Crystal	Case	Method	Effective coordination of Be atoms	Average bond length of Be [angstrom]	Effective coordination of Zr atoms	Average bond length of Zr [angstrom]	Effective coordination of O atoms	Average bond length of O [angstrom]
antipolar orthorhombic (Pbca) ZrO2 with Be on 3.12% of the cation sites and compensating vacancies on 1.56% of the O sites	clamped to the polar phase's (111) plane at +2% biaxial strain, in its own lowest orientation, one quasi-random Zr31BeO63 cell	r²SCAN+rVV10	3.0	1.580	6.7	2.160	3.3	2.129